Computed values

* the aqueous cleavage of the Si-N bond of Si(OH)3-NHSi(CH3)3 (a cluster model of SiCN) by HF2⁻, 3 further explicit waters, etchant at 1 mol/L, associative path: ωB97M-V/SMD//B3LYP-D4 (remark: this method missed its lab check) electronic energy change on forming the reactant complex from the isolated reactants -54.9 kJ mol⁻¹, electronic energy change from the separated reactants to the first transition state (forming the Si-F bond) -37.8 kJ mol⁻¹, electronic energy of the intermediate (IM, adduct) relative to the separated-reactant asymptote -91.6 kJ mol⁻¹, second-step (Si–N bond scission) transition-state electronic energy relative to the reactants at infinite separation -76.3 kJ mol⁻¹, electronic energy change from the isolated reactants to the product complex -99.9 kJ mol⁻¹
* clean Si(001)-2×1 with rebonded SB steps, reaction GeH4(g) → GeH3* + H* (dissociative adsorption) at two neighbouring rebonded atoms at a step's foot (bare Si and bare Si), 4.73 nm² cell: HSE06-D3(BJ)//r2SCAN+rVV10 (remark: r2SCAN+rVV10 missed its lab check on barriers; other bonds change too; the steps were kept buckled, though a level form with spins is lower in some methods) energy barrier measured from the adsorbed state 0.31 eV
* non-crystalline Al2O3 layer over a non-crystalline SiO2 underlayer, O atom (bonded to 3 Al at 1.78 to 1.85 Å; 2.5 Å from the defect's centre; 0.7 Å into the amorphous Al2O3 from the interface) at interstitial H (charge -1; 0.3 Å into the amorphous SiO2 from the interface) in a stack: r2SCAN ΔSCF on HSE06 geometries (remark: atoms' shifts narrowly missed their lab check; one small model of the interface; includes a wider rearrangement of the stack; atoms move off their sites) XPS binding-energy shift of O 1s from the same atom's defect-free value -1.54 eV
* the reaction BN(CH3)2* → N(CH3)2* + B* on Mo(321): harmonic transition-state theory on rev-vdW-DF2 (remark: this method missed its lab check on barriers) log₁₀ of the forward rate constant k_f (s⁻¹) at 200 °C 1.2, log₁₀ of the forward rate constant k_f (s⁻¹) at 300 °C 3.4, log₁₀ of the forward rate constant k_f (s⁻¹) at 400 °C 5.0, 300 °C reverse rate constant per site at unit coverages, log10(k/s⁻¹) 3.6
* polar α-In2Se3-type monolayer Ga2S3 covered with a monolayer of GaS, 1×1 on 1×1 cells, the polar layer strained to fit, the polar layer's dipole away from GaS, which lies on its sixfold side: HSE06 on r2SCAN+rVV10 geometries (remark: not checked against measurements) calculated E_gap 1.99 eV
* aqueous-phase conversion of [Ga(H2O)6]³⁺ to [Ga(HCO3)(OH)(H2O)4]⁺ by uptake of CO3²⁻ and loss of H2O, ligand, in any protonation state: carbonate: ωB97M-V/SMD//B3LYP-D4 with 12 explicit outer waters (remark: this method missed its lab check; the method's mean absolute error on like measurements is 1.8 log units) log10 of the stability constant at 25 °C 10.4, Δ_rG° at 25 °C -59.5 kJ mol⁻¹
* polar orthorhombic (Pca21) ZrO2 with 12.5% Ge on the cation sites, the dopants clustered on neighbouring sites, stress-free, Zr28Ge4O64 cell, single domain, axis 1 the long one and 3 along the polarization as counted from fluorite: r2SCAN+rVV10 (remark: not checked against measurements; uncertain, as one strain is very soft) piezoelectric strain coefficient d33 -3.5 pm/V, piezoelectric strain coefficient d31 -3.8 pm/V, piezoelectric strain coefficient d32 -2.3 pm/V, piezoelectric strain coefficient d15 -7.3 pm/V, piezoelectric strain coefficient d24 8.5 pm/V
* SiH2Cl(ads) on Ir(111): rev-vdW-DF2 net adsorbate charge (Bader partitioning of the electron density) 0.49 e, ΔΦ upon adsorption (1 adsorbate per 1.03 nm²) -0.32 eV, highest unscaled harmonic adsorbate frequency ω_max 2142 cm⁻¹
* clean W(110), reaction Hf(NMe2)4 → C8H23HfN4* + H* (by C-H scission; Hf(NMe2)4 = tetrakis(dimethylamido)hafnium) at a full inhibitor layer of benzotriazole (bound by benzotriazole → C6H5N3*; 2.0 per nm²), 1.48 nm² cell, gas at 10 Pa: transition-state theory on rev-vdW-DF2//r2SCAN+rVV10 (remark: not checked against measurements; assumes that the H is carried off; with estimated vibrations) log₁₀ of the net reaction rate per surface site (s⁻¹) at 150 °C, side reactions ignored -4.4, log₁₀ of the net reaction rate per surface site (s⁻¹) at 250 °C, side reactions ignored -4.9, log₁₀ of the net reaction rate per surface site (s⁻¹) at 350 °C, side reactions ignored -5.1
* amorphous indium gallium zinc oxide with an atomic ratio of In:Ga:Zn = 5:1:6, O atom (neighbours Ga at 1.86 Å (which has 4 O), Zn at 2.03 Å (3 O), In at 2.15 Å (6 O), Zn at 2.45 Å (5 O); 3.5 Å from the defect) at an O vacancy holding one H (charge -1; as H on metal; the missing O was bonded to 2 In and 2 Zn; nearest metals Zn at 1.8 Å, In at 2.0 Å, Zn at 2.3 Å, In at 2.7 Å and In at 3.7 Å): LAK ΔSCF on r2SCAN geometries (remark: not checked against measurements; a learned potential made the glass; it may ionize in a larger cell; metals trap two of the electrons, and in HSE06 such forms are almost never as stable as charge +1; without the cell's charged background, about 0.2 eV higher per unit of positive charge) XPS chemical shift ΔE_b of the O 1s level relative to its mean in the defect-free film -0.47 eV
* non-crystalline Si3N4 with 4.3 surface NH2 and 4.3 surface NH per square nanometer, reaction N-H* + Mo(MeCp)(CO)2(NO) → N-Mo(CO)2(NO)* + MeCpH (Mo(MeCp)(CO)2(NO) = dicarbonyl(methylcyclopentadienyl)(nitrosyl)molybdenum) at a full inhibitor layer of acetic acid (bound by AcOH + NH2* → C2H3O2* + NH3; 4.3 per nm²), 1.16 nm² cell: rev-vdW-DF2//r2SCAN+rVV10 (remark: not checked against measurements; its edge-sharing tetrahedra may be unusually reactive; one patch of a glass that a learned potential made; the slab has a lower form) TS energy relative to separated reactants 2.05 eV, reaction barrier from the adsorbed state 2.80 eV, shift of the transition-state energy by the inhibitor, inhibited less uninhibited surface, each at its best site 1.33 eV, reaction energy with the products still adsorbed, referenced to the separated reactants 0.62 eV, E(separated products) − E(separated reactants) 1.38 eV
* the aqueous cleavage of the Si-Si bond of SiHF2-SiH3 (a cluster model of silicon) by HF2⁻, 3 further explicit waters, etchant at 1 mol/L, associative path: LC-ωPBE-D3(BJ)/SMD//B3LYP-D4 (remark: this method missed its lab check) maximum Gibbs energy rise from the reactants or any minimum to a later transition state at 25 °C 81.6 kJ mol⁻¹, log10 k (Eyring, per bond, k in s⁻¹, 25 °C, 1 M etchant) -1.5